Computed values

Crystal  Space group  Case  Functional  Isotropic surface stress f (tensile positive) [N/m]
Ag<sub>6</sub>CoF<sub>12</sub>  R-3, rhombohedral  (0001)-oriented surface, terminated by 3 F over 3 F and 3 Ag  r2SCAN  0.5
CaAu<sub>5</sub>Zn  I-4m2, tetragonal  (100)-oriented surface, terminated by 2 Au over CaAuZn  r2SCAN  1.3
Y<sub>2</sub>Ge<sub>3</sub>  Immm, orthorhombic  (011)-oriented surface, terminated by a half layer of Ge over Y  r2SCAN  0.7
ErIrSi  Pnma  (100) surface, ending in half a plane of Er over Ir  r2SCAN  2.5